First-principles data

| crystal | space group | system | method | remark | result |
|---|---|---|---|---|---|
| interstitial H near the interface of pseudomorphic Si on Si0.75Ge0.25(001) | - | 1.3 Å into the Si from interface 1, bonded to 2 Si at charge +1, bonded to 1 Si at charge -1 | HSE06 | one site in one model; a metastable level; this method missed its lab check | vertical CTL from q = +1 to q = 0 with respect to the Si0.75Ge0.25 VBM 0.75 eV; structural relaxation energy after vertical charging, q = +1 to q = 0 0.05 eV; vertical CTL from q = 0 to q = +1 with respect to the Si0.75Ge0.25 VBM 0.65 eV; structural relaxation energy after vertical charging, q = 0 to q = +1 0.05 eV; ΔQ between the relaxed geometries of charge states +1 and 0 0.9 amu^½ Å |
| H_i near the m-HfO2(001)/a-SiO2 interface | - | depth of 1.6 Å in amorphous SiO2 from interface 1, 1 O neighbor(s) in charge state +1, 1 Si neighbor(s) in charge state -1 | HISS | one site in one model; includes a wider rearrangement of the stack; the same calculation in HSE06 missed its lab check | Et − EV (+1/-1, m-HfO2) 4.99 eV |
| Σ73 (830)[001] symmetric tilt grain boundary in fcc Rh | - | - | r2SCAN | - | minimum Rh-Rh internuclear distance 2.33 angstrom |
| amorphous In-Zn mixed oxide with a molar In-to-Zn ratio of 1:1 | - | O atom (bonded to 4 In; 3.66 Å from the defect) at interstitial H (charge -1; as a hydroxyl; nearest metals Zn at 2.0 Å, In at 2.4 Å, In at 2.7 Å, In at 2.7 Å and In at 3.0 Å) | LAK on r²SCAN geometries | such values missed their lab check; a learned potential made the glass; metals trap two of the electrons, and in HSE06 such forms are almost never as stable as charge +1 | C_Q(¹⁷O) 2.25 MHz |
| wurtzite GaN | P63mc | interstitial W, net spin 1 μB at charge +3 and 2 μB at charge +2, in a metastable form at charge +3 | r2SCAN | this method missed its lab check | E(3+/2+) - E_VBM 0.84 eV; E_CBM - E(3+/2+) 1.53 eV |
| perovskite CaTiO3 with 1 Al for Ti and 1 interstitial H in 8 formula units | - | lowest arrangement found, stress-free, space group P1, pseudocubic axes a ≤ b ≤ c, single domain at 0 K and fixed strain | PBEsol | the same calculation in r2SCAN+rVV10 missed its lab check; the cell is polar, so this may be a frozen ferroelectric's response; r2SCAN+rVV10 overestimates undoped CaTiO3's permittivity | Tr(ε_static)/3 171; static relative permittivity along the a axis 97.0; static εr along b 208; c-axis static dielectric constant 207 |
| copper | Fm-3m | solute element W at the (111)-oriented free surface, non-reconstructed (557) slab, (100)-type close-packed steps, terraces 12.4 Å across, W_ad in a terrace hcp site, line density 1/(7.6 Å) parallel to the step | PBEsol | not checked against measurements; on a coarse k-mesh | relative energy (lowest-energy terrace adatom site set to zero) 0.04 eV |
| dissociation of PO(OH) into P(OH) and O in the gas phase | - | - | PBE0-D3(BJ)//ωB97X-D3(BJ) | not checked against measurements | D_0 6.84 eV |
| Cl at the Σ3 symmetric tilt boundary with (111) boundary plane and [1-10] tilt axis in fcc Ir | - | one solute per 0.77 nm² of boundary area | PBEsol | the same calculation in r2SCAN missed its lab check | min E_seg vs. substitutional solute in bulk Ir (E_seg < 0: segregation favored) -0.17 eV |
| gaseous MoF2Cl3 | - | - | PBE0-D3(BJ) | - | Mo-F bond length (central atom to ligand) 1.803 angstrom; shortest center-to-ligand Mo-Cl distance 2.216 angstrom; d_max(Mo-Cl), center to ligand 2.288 angstrom; intrinsic atomic orbital (IAO) charge of the central Mo atom 1.62 e; QTAIM charge on the central Mo 2.44 e |
| pristine p(2×2)-reconstructed Si(100) with buckled dimers | - | surface Si atom (bonded to 3 Si, and to C of the adsorbate; 0.2 Å below the adsorbate-free surface's top heavy atom; one of 2 alike) beside reacted InMe3 (split into CH3In (on Si) and 2 × CH3 (on Si)), coverage 0.85 × 10¹⁴ cm⁻² | r²SCAN+rVV10 | other products may be lower | shortest Si–Si bond length 2.35 angstrom; upper end of the Si–Si bond-length range 2.41 angstrom; Si–C bond length to the adsorbate 1.89 angstrom |
| clean a-InGaZnO4 slab | - | Zn atom (bonded to 2 Cl, and to 2 O of the surface) of intact adsorbed ZnCl2, coverage 0.86 × 10¹⁴ cm⁻² | HSE06 ΔSCF on r²SCAN+rVV10 geometries | not checked against measurements; one small patch, and a learned potential made the glass | XPS chemical shift of Zn 2p3/2 vs. Zn bonded to 2 Cl in ZnCl2(g) -2.30 eV |
| reaction Mo((CH3)3CN)2N* → Mo((CH3)3CN)2* + N* on Mo/N-terminated β-Mo2N(001) | - | - | harmonic transition-state theory on rev-vdW-DF2 | this method missed its lab check on barriers; the program warned about an electronic state | base-10 logarithm of the forward reaction rate constant in s⁻¹ at 200 °C 5.7; base-10 logarithm of the forward reaction rate constant in s⁻¹ at 300 °C 7.1; base-10 logarithm of the forward reaction rate constant in s⁻¹ at 400 °C 8.1; common logarithm of the rate constant of the back reaction in s⁻¹ per site, at 300 °C and unit coverages 0.4 |
| polar orthorhombic (Pca21) ZrO2 with Bi on 18.8% of the cation sites and compensating vacancies on 4.69% of the O sites | - | stress-free, one quasi-random Zr26Bi6O61 cell, single domain, axis 1 the long one and 3 along the polarization as counted from fluorite | r2SCAN | not checked against measurements; a more distorted form of the stress-free polar phase is lower; uncertain, as one strain is very soft | piezoelectric modulus d33 1.9 pm/V; piezoelectric modulus d31 -5.3 pm/V; piezoelectric modulus d32 -9.0 pm/V; piezoelectric modulus d15 -10.9 pm/V; piezoelectric modulus d24 5.0 pm/V |
| non-crystalline In–Ga–Zn oxide with [In]:[Ga]:[Zn] = 4:2:3 | - | O atom (bonded to 1 In and 2 Zn; 3.51 Å from the defect) at an O vacancy (charge 0; the missing O was bonded to 2 In and 2 Zn; nearest metals In at 2.1 Å, Zn at 2.1 Å, Zn at 2.6 Å, In at 3.2 Å and In at 3.5 Å) | r2SCAN | not checked against measurements; a learned potential made the glass; it may ionize in a larger cell; includes a lasting rearrangement of the glass; with the core hole its sign may differ | initial-state oxygen 1s core-electron binding energy minus its mean value in the film without defects -0.48 eV; defect-induced initial-state shift in the O 1s binding energy of the same atom -0.03 eV |
| MnCl + O⁺ + 2e⁻ channel in the electron ionization of gas-phase MnOCl | - | - | ωB97M-V//ωB97X-D3(BJ) | not checked against measurements; unsure, as CCSD(T) disagrees; spin-contaminated | thermodynamic threshold (T = 0 K) 17.83 eV |
| decomposition of chemisorbed or physisorbed AlFI2 to surface-bound AlI2 and F on Al/Rh-terminated RhAl(110) | - | - | optB88-vdW//rev-vdW-DF2 | the same calculation in rev-vdW-DF2 missed its lab check; a bond is so stretched that an adsorbate may be little more than its pieces; only an estimate, as no saddle converged | Ea from the adsorbed reactant 1.18 eV |
| gas-phase oxidative addition Rh(EtCp) + H2 → RhH2(EtCp) | - | - | PW6B95-D3(BJ) on a saddle from the learned potential OrbMol-v2 | not checked against measurements; DFT didn't confirm this saddle | transition-state electronic energy relative to the separated reactants (triplet path, step 1 of 2) -5.3 kJ/mol |
| interstitial H in amorphous In-Ga-Zn-O with an In:Ga:Zn atomic ratio of 3:1:2 | - | simulation cell of 168 atoms, sample ID 4 | DD-PBE0 | a learned potential made the glass; not checked against measurements | charge transition level ε(+1/-1) below the CBM using the lowest-energy site of each charge state (-1 state restricted to the hydride) -0.79 eV; EC − ε(+1/-1) with each charge state at its lowest-energy site -0.40 eV |
| Cu2O(100) with 5.6×10¹⁴ cm⁻² bridging OH (copper native oxide model) | - | reaction [C4H9S]* + Ru(EtCp)2 → EtCp* + [C4H9S]Ru(EtCp) (Ru(EtCp)2 = bis(ethylcyclopentadienyl)ruthenium) at a full inhibitor layer of butanethiol (bound by BuSH + OH* → C4H9S* + H2O; 5.6 per nm²), less one molecule per cell,, 1.43 nm² supercell, gas pressure 10 Pa | transition-state theory on r²SCAN+rVV10 | not checked against measurements; a structure isn't fully relaxed; a surface atom is drawn up, over an unknown barrier; from a constrained structure, not a true saddle; with estimated vibrations | Arrhenius activation energy referenced to the adsorbed state at 250 °C 4.90 eV; log10 of the forward prefactor in s⁻¹ at 250 °C, with the adsorbed state as the initial state 14.0; log10 of the forward rate constant from the adsorbed state (s⁻¹) at 250 °C -33.1; log10 of the reaction probability per surface collision at 250 °C -45.6 |
| amorphous In-Ga mixed oxide with a molar In-to-Ga ratio of 3:1 | - | O atom (bonded to 3 In and 1 Ga; 2.84 Å from the defect) at an O vacancy (charge 0; the missing O was bonded to 1 In and 2 Ga; nearest metals Ga at 1.6 Å, Ga at 1.9 Å, In at 2.0 Å, Ga at 3.2 Å and In at 3.2 Å) | LAK on r²SCAN geometries | such values missed their lab check; a learned potential made the glass | C_Q(¹⁷O) -1.98 MHz |
| one Fe atom on free-standing graphene with a divacancy whose 4 rim atoms each carry one H | - | at its deepest site | r²SCAN+rVV10 | - | atom-to-midplane distance of the sheet 0.16 angstrom; Bader charge on the Fe atom 0.90 e; local magnetic moment on the Fe atom from Hirshfeld partitioning 1.78 μ_B; net magnetic moment (spin) 2 μ_B; shortest iron–hydrogen distance 1.79 angstrom; shortest iron–carbon distance 1.98 angstrom |
| WHOF3 adsorbed on the W(110) surface | - | - | rev-vdW-DF2 | this method missed its lab check; some starts fell apart, so it may be short-lived | formation energy referenced to solid W and gas-phase HF, H2O and H2 -4.30 eV |
| low quartz (silicon dioxide) | - | selenium-for-oxygen substitution (SeO), net spin moment: 1 μB for charge +1, 0 μB for charge 0 | DD-r²SCAN | such values missed their lab check | emission FWHM at 0 K for electron capture in charge state +1 0.64 eV; spectral width of the emission at T = 0 K (h⁺ capture, initial q = 0) 0.64 eV |
| free-standing ZrO2 slab (parent phase: monoclinic P21/c, orientation: (-111), cation layers: 5) | - | εxx = εyy = -3%, clean slab | r²SCAN+rVV10 | not checked against measurements | surface energy (mean of both faces, relative to the equally strained crystal) 1.26 J m-2; energy relative to the unstrained bulk monoclinic (P21/c) phase 416.8 meV per cation; energy of the equally strained parent crystal relative to the unstrained bulk monoclinic (P21/c) phase 87.4 meV per cation; magnitude of the vacuum potential step across the slab 0.00 eV |
| V in place of W in free-standing 2H-WSe2 (monolayer) | - | - | rev-vdW-DF2 | not checked against measurements | E_f(q=0), references bcc V and bcc W -0.22 eV |
| non-crystalline In–Ga–Zn oxide with [In]:[Ga]:[Zn] = 1:3:6 | - | O atom (bonded to 2 Ga and 1 Zn; 3.93 Å from the defect) at an O vacancy holding one H (charge +1; as H on metal; the missing O was bonded to 1 Ga and 3 Zn; nearest metals Ga at 1.7 Å, Zn at 2.1 Å, Zn at 2.4 Å, Zn at 2.8 Å and Zn at 3.3 Å) | r2SCAN | not checked against measurements; a learned potential made the glass; without the cell's charged background, about 0.2 eV higher per unit of positive charge; with the core hole its sign may differ | initial-state oxygen 1s core-electron binding energy minus its mean value in the film without defects -0.29 eV; defect-induced initial-state shift in the O 1s binding energy of the same atom -0.02 eV |
| the gas-phase dissociative electron attachment e⁻ + GeH2(PMe3) → GeH2⁻ + PMe3 | - | - | r²SCAN-D4//ωB97X-D3(BJ) | not checked against measurements | thermodynamic threshold (T = 0 K) 0.39 eV |
| non-crystalline In–Ga–Zn oxide with [In]:[Ga]:[Zn] = 10:1:1 | - | O atom (neighbours Zn at 1.96 Å (which has 5 O), In at 2.11 Å (6 O), In at 2.13 Å (3 O); 3.06 Å from the defect) at an O vacancy holding one H (charge -1; as H on metal; the missing O was bonded to 3 In and 1 Zn; nearest metals In at 1.7 Å, In at 2.0 Å, In at 2.3 Å, In at 3.5 Å and In at 3.9 Å) | r2SCAN | such values missed their lab check; a learned potential made the glass; it may ionize in a larger cell; metals trap two of the electrons, and in HSE06 such forms are almost never as stable as charge +1 | C_Q(¹⁷O) 4.60 MHz; asymmetry parameter η of the electric field gradient tensor 0.84 |
| a single Cu adatom on one layer of pseudomorphic W on Mo(110) | - | - | PBEsol | not checked against measurements; the added element's arrangement is assumed | lowest-barrier direction's hop activation energy 0.336 eV |
| HfAl | Cmcm | hafnium interstitial (Hf_i) | r2SCAN | this method missed its lab check on diffusion in compounds; its lowest form is Hf on Al's site plus Al interstitial; a lower path may exist | activation energy for migration along [010] 1.92 eV; Qb (formation plus migration), stoichiometric composition at 300 °C 5.98 eV; activation energy for b-axis migration, measured from the lowest-lying metastable configuration on the path 1.57 eV |
| fluorinated α-Al2O3(0001), with 15.3 bridging F per nm², after adsorbing 2.9 HF per nm² | - | 1.37 nm² cell | r²SCAN+rVV10 | a rebuilt layer, which a real surface needn't reach; from a provisional projection | bond-averaged H-O ICOHP for added H atoms with O coordination number 1 -9.11 eV; mean H-O bond order (ICOBI) for added H bonded to 1 O 0.74 |